First-principles data

Compound	System	Functional	Remark	Result
hydroxylated anatase TiO2(001) slab with 4.7 terminally bound OH per nm² of surface	surface Ti atom (bonded to 6 O; 1.5 Å below the adsorbate-free surface's top heavy atom) beside reacted SiH2I2 (split into H2ISi (on O) and I (on Ti)), coverage 0.78 per nm²	r²SCAN ΔSCF on r²SCAN+rVV10 geometries	its lab check passed, but had no case like this; the real surface's full reconstruction is left out; other products may be lower; less sure, as electrons probably drifted into a level that the hole pulls down; less sure for a transition metal in a compound	core-level Ti 2p3/2 binding-energy shift (relative to the substrate's own line) -0.61 eV; final-state (screening) part of the Ti 2p3/2 shift (relative to the substrate's own line) 0.12 eV
(0001)-oriented β-Si3N4 with surface concentrations of 6.0 × 10¹⁴ NH2/cm² and 6.0 × 10¹⁴ NH/cm²	Ti atom (in Cl3H5HfN3Ti; bonded to 2 N and 3 Cl, and to N of the surface) of the adsorbed product of the step Hf-N-H* + TiCl4 → Hf-N-TiCl3* + HCl (earlier: HfCl4 binds at N-H and loses Cl as HCl, then NH3 replaces the grafted group's Cl with NH2, releasing HCl (three times)), coverage 0.67 per nm²	PBEsol ΔSCF on r²SCAN+rVV10 geometries	not checked against measurements; the product may have lower forms; less sure, as electrons probably drifted into a level that the hole pulls down; less sure for a transition metal in a compound	core-level Ti 2p3/2 binding-energy shift (relative to Ti bonded to 4 Cl in gaseous TiCl4) -4.28 eV
dimerized (100) surface of Si0.5Ge0.5 with (2×1) periodicity and one hydrogen atom adsorbed on each dimer atom	Ti atom (in Cl3Ti; bonded to 3 Cl, and to Si of the surface) of the adsorbed product of the step Si-H* + TiCl4 → Si-TiCl3* + HCl, coverage 0.82 per nm²	PBEsol ΔSCF on r²SCAN+rVV10 geometries	not checked against measurements; one random arrangement of the alloy; the product may have lower forms; less sure, as electrons probably drifted into a level that the hole pulls down; less sure for a transition metal in a compound	core-level Ti 2p3/2 binding-energy shift (relative to Ti bonded to 4 Cl in gaseous TiCl4) -3.97 eV
amorphous InGaZnO4 with 6.9 OH per nm²	Ti atom (in Cl2HOTi; bonded to O and 2 Cl, and to 2 O of the surface) of the adsorbed product of the step O-TiCl3* + H2O → O-TiCl2(OH)* + HCl (earlier: TiCl4 binds at O-H and loses Cl as HCl), coverage 0.86 per nm²	PBEsol ΔSCF on r²SCAN+rVV10 geometries	not checked against measurements; one small patch, and a learned potential made the glass; the surface is metastable, as it has a lower form; the product may have lower forms; less sure, as electrons probably drifted into a level that the hole pulls down; less sure for a transition metal in a compound	core-level Ti 2p3/2 binding-energy shift (relative to Ti bonded to 4 Cl in gaseous TiCl4) -2.29 eV